Computed values

According to r²SCAN, an O atom (neighbours In at 2.03 Å (which has 4 O), Zn at 2.05 Å (5 O), In at 2.09 Å (4 O); 2.8 Å from the defect) at an O vacancy holding one H (charge +1; as H on metal; the missing O was bonded to 4 In; nearest metals In at 2.1 Å, In at 2.3 Å, In at 2.5 Å, In at 2.6 Å and Ga at 3.3 Å) in amorphous indium gallium zinc oxide with an atomic ratio of In:Ga:Zn = 4:1:1 (remark: such values missed their lab check; a learned potential made the glass) has a quadrupole coupling C_Q of ¹⁷O of 5.96 MHz and a field-gradient asymmetry η of 0.46.
According to r²SCAN with a full core hole, an O atom (neighbours Zn at 1.95 Å (which has 4 O), Zn at 1.96 Å (4 O), Zn at 2.00 Å (4 O), Ga at 2.11 Å (5 O)) in amorphous Ga-Zn oxide (Ga:Zn = 1:5) (defect-free, quenched sample 3, 1 eV broadening, energy scale calibrated to ZnO's measured peak) (remark: not checked against measurements; a learned potential made the glass) has a peak cross-section of the O K-edge absorption (1st of 2 peaks) of 1.22 Mb and a peak cross-section of the O K-edge absorption (2nd of 2 peaks) of 0.51 Mb.
At the r²SCAN level, As substituting for Si at the Σ3 (111)[1-10] symmetric tilt grain boundary in diamond-cubic Si (substituting on the most compressed Si site, charge +1, one solute atom per 1.16 nm²) (remark: not checked against measurements; no finite-size charge correction) shows a segregation energy from a substitutional site in bulk Si (negative if bound) of 0.01 eV.
According to BEEF-vdW on rev-vdW-DF2 geometries, an ordered monolayer of the carboxylic acid C5H10O2 (R-COOH → RCOO* + ½ H2, R = butyl) on bare Pt(111) (remark: not checked against measurements; a small difference, which magnifies errors) has a reaction energy per added molecule (on going from 3.75 to 4.28 per nm², negative if favourable) of -1.1 eV and a reaction energy per added molecule (on going from 4.28 to 5.00 per nm², negative if favourable) of 0.2 eV.
According to DD-PBE0 on HSE06 geometries, Mg substituting for Al complexed with Zn substituting for Al in α-Al₂O₃ in R3̄c, #167 (charge 0, spin 1, about C1 symmetry, nucleus: Zn with 6 O at 1.92 to 2.24 Å, part of the defect, 2.24 Å from the atom with the most spin) (remark: the sign means little, as η is near 1) has a quadrupole coupling eQVzz/h of ⁶⁷Zn of -18.1 MHz.
According to r²SCAN-D4//ωB97X-D3(BJ), the gas-phase allyl/hydride exchange between CpMo(CO)2(C3H5) and SiH₂Cl₂, forming CpMo(CO)2H and SiHCl₂CH₂CHCH₂ (remark: not checked against measurements; part of the path wasn't followed, so the barrier may be higher) has an activation enthalpy at 298 K (from separated reactants, singlet path) of 141.1 kJ/mol.
According to HSE06 ΔSCF on r²SCAN+rVV10 geometries, a Co atom (bonded to 7 C, and to Ge of the surface) of intact adsorbed CoCp(CO)2 on bare Ge(100) p(2×2) surface with tilted dimers (coverage 0.78 per nm²) (remark: its lab check passed, but had no case like this; its calibration, in a metal, may not carry over; less sure, as electrons probably drifted into a level that the hole pulls down; less sure for a transition metal in a compound) has a core-level Co 2p3/2 binding energy (from the vacuum level of the adsorbate-free surface, calibrated to one measured line) of 786.12 eV.
At the r²SCAN level, the Hf vacancy in ordered Hf₀.₅Zr₀.₅O₂ in Pc, #7 (net spin 1 μB at charge -1 and 0 μB at charge -2) (remark: this method missed its lab check) shows a transition level above valence band (-1/-2) of 1.11 eV and a transition level below conduction band (-1/-2) of 3.35 eV.
According to rev-vdW-DF2, an ordered monolayer of the amine C8H19N (R-NH2 → RNH2*, R = octyl) on unmodified GaN (101̄0) surface (2.43 molecules per nm², 2 per cell) (remark: this kind of calculation missed its lab check; such tilts were far too large; protons moved, so the layer isn't quite the equation's product) has a mean tilt of the tails from the surface normal of 68.5 degrees.
At the transition-state theory on r²SCAN+rVV10 level, one Xe atom in bond-switching model of amorphous SiO₂ at normal density (at one cell's bottleneck, in a ring of 7 Si and 7 O atoms, centred 2.25 Å from the nearest atom of the undisturbed glass, closest contact Xe to O 2.77 Å) (remark: not checked against measurements; the glass is a bond-switching model; uncertain by an order of magnitude or more; a real film may be far more permeable) shows a log10 of the permeability in mol/(m s Pa) (that cell's, dilute gas, 25 °C) of -57.4, a log10 of the permeability in mol/(m s Pa) (that cell's, dilute gas, 200 °C) of -41.6, a log10 of the permeability in mol/(m s Pa) (that cell's, dilute gas, 400 °C) of -33.6 and a log10 of the permeability in mol/(m s Pa) (that cell's, dilute gas, 900 °C) of -25.5.
At the HSE level, Ag substituting for Zn complexed with N substituting for O in wurtzite ZnO (charge 0, spin 1, about C1 symmetry, nucleus: O with 3 Zn at 1.93 to 1.94 Å and 1 Ag at 2.25 Å, 3.44 Å from the atom with the most spin) (remark: the ground state is unsure) shows an isotropic ¹⁷O hyperfine coupling a of -6.42 MHz, an axial ¹⁷O hyperfine coupling b (A∥ = a + 2b) of -4.30 MHz, a quadrupole coupling eQVzz/h of ¹⁷O of 1.08 MHz, a field-gradient asymmetry η of 0.30, a net spin on the atom (in its Voronoi cell) of 0.053 electrons and a net s spin on the atom (in its PAW sphere) of 0.002 electrons.
According to ωB97M-V/SMD//B3LYP-D4, the first saddle point for aqueous hydrolysis of the Si-N bond of Si(NH₂)₂(OH)-NHSiH₃, a cluster model of silicon nitride, by water (2 further explicit waters, in pure water, associative path; at this point: Si-O forms and 2 H transfers) has a Si-N Wiberg bond order (bond to the leaving group) of 0.73, an intrinsic atomic orbital charge on the central Si of 1.75 e, an intrinsic atomic orbital charge on the leaving N of -1.19 e and a Si-O Wiberg bond order (forming bond) of 0.34.